| Formula | Symmetry | Functional | Compression modulus [GPa] |
|---|---|---|---|
| ScBC | #194 | r²SCAN | 231 |
| WFe$_{2}$ | #227 | GGA-PBE | 258 |
| Pt$_{2}$In$_{3}$ | #164 | r²SCAN | 128 |
| YNi$_{8}$ | #139 | GGA-PBE | 147 |
| LuSBr | #14 | r²SCAN | 53 |
| YPd$_{2}$Si$_{2}$ | #129 | r²SCAN | 143 |
| Pt$_{8}$B | #225 | r²SCAN | 254 |
| double perovskite calcium magnesium tungstate | - | r²SCAN | 150 |
| CuNiPd$_{2}$Te$_{2}$ | #115 | r²SCAN | 110 |
| GdLuAu$_{2}$ | #225 | r²SCAN | 98 |
| La$_{5}$Sb$_{2}$As$_{2}$Te | #194 | r²SCAN | 61 |
| PrMn$_{2}$SiC | #63 | GGA-PBE | 138 |